* CrVO4 (Cmcm), temperature: 300, grain: 50: Boltzmann equation in PET-OMat, on a structure that the potential relaxed and DFT didn't orientationally averaged lattice thermal conductivity κ_lat with grain-boundary scattering (d = 50 nm, T = 300 K, ML potential, BTE) 10.51 W/(m K)
* Co2FeO4 (P4122), temperature: 300, grain: 50: Boltzmann equation in PET-OMat, on a structure that the potential relaxed and DFT didn't orientationally averaged lattice thermal conductivity κ_lat with grain-boundary scattering (d = 50 nm, T = 300 K, ML potential, BTE) 7.67 W/(m K)